Computed values

Formula, Case, Functional, Remark, Result
"methylated amorphous SiO2 (a model of SiOCH), with 2.8 Si-CH3 and 1.4 OH per nm²", "reaction [C4H12NSi]* + Ru(PhEt)(Et-chd) → [C4H12NSi]Ru(PhEt)* + Et-chd (Ru(PhEt)(Et-chd) = (1-ethyl-1,4-cyclohexadiene)(ethylbenzene)ruthenium) at a full inhibitor layer of bis(dimethylamino)dimethylsilane (bound by SiMe2(NMe2)2 + H* → SiC4H12N* + C2H7N; 0.7 per nm²), 1.45 nm² cell, gas at 10 Pa", transition-state theory on ωB97M-V//r2SCAN+rVV10, "not checked against measurements; from a constrained structure, not a true saddle; one patch of a glass that a learned potential made; other bonds change too; the slab may have a lower form; with estimated vibrations", "base-10 logarithm of the per-site net rate in s⁻¹ at 150 °C, assuming no competing reactions -26.5; base-10 logarithm of the per-site net rate in s⁻¹ at 250 °C, assuming no competing reactions -21.9; base-10 logarithm of the per-site net rate in s⁻¹ at 350 °C, assuming no competing reactions -18.8"
bare Ru(0001), "reaction HfCp(NMe2)3 → C11H22HfN3* + H* (by C-H scission; HfCp(NMe2)3 = (cyclopentadienyl)tris(dimethylamido)hafnium) at a full inhibitor layer of acetylacetone (enol) (bound by Hacac → C5H7O2* + ½ H2; 2.5 per nm²), less one molecule per cell,, 1.57 nm² cell, gas at 10 Pa", transition-state theory on r2SCAN+rVV10, not checked against measurements; assumes that the H is carried off; with estimated vibrations, "base-10 logarithm of the per-site net rate in s⁻¹ at 150 °C, assuming no competing reactions 1.4; base-10 logarithm of the per-site net rate in s⁻¹ at 250 °C, assuming no competing reactions -0.2; base-10 logarithm of the per-site net rate in s⁻¹ at 350 °C, assuming no competing reactions -1.3"
amorphous Al2O3 with 7.2 OH/nm², "reaction C3H9OSi* + H2 → C3H10OSi + H* at a full inhibitor layer of hexamethyldisilazane (bound by SiMe3(NHSiMe3) + H* → SiC3H9* + SiC3H11N; 2.7 per nm²), 1.11 nm² cell, gas at 10 Pa", transition-state theory on r2SCAN+rVV10, this method missed its lab check on layers' densities and losses; one patch of a glass that a learned potential made; the slab has a lower form, "base-10 logarithm of the per-site net rate in s⁻¹ at 150 °C, assuming no competing reactions -19.4; base-10 logarithm of the per-site net rate in s⁻¹ at 250 °C, assuming no competing reactions -14.2; base-10 logarithm of the per-site net rate in s⁻¹ at 350 °C, assuming no competing reactions -11.0; base-10 logarithm of the per-site net rate in s⁻¹ at 450 °C, assuming no competing reactions -9.1"
a-Si3N4 slab terminated by NH2 (4.3 nm⁻²) and NH (4.3 nm⁻²), "reaction C3H8Cl2NSi* + H* → C3H9Cl2NSi at a full inhibitor layer of trichloro(propyl)silane (bound by Si(nPr)Cl3 + H* → SiC3H7Cl2* + HCl; 2.6 per nm²), 1.16 nm² cell", transition-state theory on r2SCAN+rVV10, this method missed its lab check on layers' densities and losses; its edge-sharing tetrahedra may be unusually reactive; one patch of a glass that a learned potential made; other bonds change too; the loss may only thin the layer; the slab has a lower form, "base-10 logarithm of the per-site net rate in s⁻¹ at 150 °C, assuming no competing reactions -19.3; base-10 logarithm of the per-site net rate in s⁻¹ at 250 °C, assuming no competing reactions -13.1; base-10 logarithm of the per-site net rate in s⁻¹ at 350 °C, assuming no competing reactions -8.8; base-10 logarithm of the per-site net rate in s⁻¹ at 450 °C, assuming no competing reactions -5.7"
clean tungsten (110) surface, "reaction Hf(MeCp)2Me(OMe) → Hf(MeCp)2(OMe)* + Me* (Hf(MeCp)2Me(OMe) = methoxo(methyl)bis(methylcyclopentadienyl)hafnium) at a full inhibitor layer of (dimethylamino)trimethylsilane (bound by SiMe3(NMe2) → SiC5H14N* + ½ H2; 2.0 per nm²), less one molecule per cell,, 1.48 nm² cell, gas at 10 Pa", transition-state theory on optB88-vdW//r2SCAN+rVV10, "not checked against measurements; from a constrained structure, not a true saddle; the product can fall back, so it assumes a further step that takes 1 s; with estimated vibrations", "base-10 logarithm of the per-site net rate in s⁻¹ at 150 °C, assuming no competing reactions -0.1; base-10 logarithm of the per-site net rate in s⁻¹ at 250 °C, assuming no competing reactions -0.9; base-10 logarithm of the per-site net rate in s⁻¹ at 350 °C, assuming no competing reactions -3.5"
amorphous HfO2 with 6.7 OH/nm², "reaction C3H9Si* + H2O → C3H10OSi + H* at a full inhibitor layer of methoxytrimethylsilane (bound by SiMe3(OMe) + H* → SiC3H9* + CH4O; 2.5 per nm²), 1.19 nm² cell, gas at 10 Pa", transition-state theory on r2SCAN+rVV10, this method missed its lab check on layers' densities and losses; one patch of a glass that a learned potential made; with estimated vibrations, "base-10 logarithm of the per-site net rate in s⁻¹ at 150 °C, assuming no competing reactions -13.2; base-10 logarithm of the per-site net rate in s⁻¹ at 250 °C, assuming no competing reactions -10.6; base-10 logarithm of the per-site net rate in s⁻¹ at 350 °C, assuming no competing reactions -8.8; base-10 logarithm of the per-site net rate in s⁻¹ at 450 °C, assuming no competing reactions -7.5"
clean copper (111) surface, "reaction HfCl4 → HfCl3* + Cl* at a full inhibitor layer of acetic acid (bound by AcOH → C2H3O2* + ½ H2; 6.7 per nm²), 1.48 nm² cell, gas at 10 Pa", transition-state theory on rev-vdW-DF2//r2SCAN+rVV10, "not checked against measurements; from a constrained structure, not a true saddle; the inhibitors move aside, over an unknown barrier; the top may be a constrained point on the way into the layer; with estimated vibrations", "base-10 logarithm of the per-site net rate in s⁻¹ at 150 °C, assuming no competing reactions 4.0; base-10 logarithm of the per-site net rate in s⁻¹ at 250 °C, assuming no competing reactions 2.9; base-10 logarithm of the per-site net rate in s⁻¹ at 350 °C, assuming no competing reactions 0.6"
clean TiN (100) facet, "reaction AlMe3 → AlMe2* + Me* (AlMe3 = trimethylaluminium), 1.16 nm² cell, gas at 10 Pa", transition-state theory on rev-vdW-DF2//r2SCAN+rVV10, "this method missed its lab check on sticking probabilities; the product can fall back, so it assumes a further step that takes 1 s; with estimated vibrations", "base-10 logarithm of the per-site net rate in s⁻¹ at 150 °C, assuming no competing reactions -13.2; base-10 logarithm of the per-site net rate in s⁻¹ at 250 °C, assuming no competing reactions -10.8; base-10 logarithm of the per-site net rate in s⁻¹ at 350 °C, assuming no competing reactions -10.4; base-10 logarithm of the per-site net rate in s⁻¹ at 450 °C, assuming no competing reactions -11.0"
amorphous Ta2O5 with 4.7 OH/nm², "reaction O-H* + Ru(tmm)(CO)3 → O-Ru(CO)3(tmm·H)* (Ru(tmm)(CO)3 = tricarbonyl(trimethylenemethane)ruthenium) at a full inhibitor layer of butanethiol (bound by BuSH + OH* → C4H9S* + H2O; 3.1 per nm²), 1.27 nm² cell, gas at 10 Pa", transition-state theory on rev-vdW-DF2//r2SCAN+rVV10, "not checked against measurements; one patch of a glass that a learned potential made; the product can fall back, so it assumes a further step that takes 1 s; the slab has a lower form; with estimated vibrations", "base-10 logarithm of the per-site net rate in s⁻¹ at 150 °C, assuming no competing reactions -13.9; base-10 logarithm of the per-site net rate in s⁻¹ at 250 °C, assuming no competing reactions -12.1; base-10 logarithm of the per-site net rate in s⁻¹ at 350 °C, assuming no competing reactions -12.4"